Simulation summary

Q: What does r2SCAN+rVV10 give for AlCl₃ adsorbed on Ru(0001) precovered with 1 ML H in fcc hollows (molecular adsorbate, areal density 0.99 nm⁻²)?
A: The shortest bond from adsorbate Al to surface Ru is 2.78 Å and the largest change in Al-Cl bond length on adsorption is 0.065 Å.

Task: estimate the vdW-DF2 result for AlH3(NMe3) adsorbed on bare RuAl(110) (molecular adsorbate, areal density 1.00 nm⁻²) (remark: partly dissociated, with a bond stretched by over 18%).
Answer: shortest bond from adsorbate Al to surface Ru 2.60 Å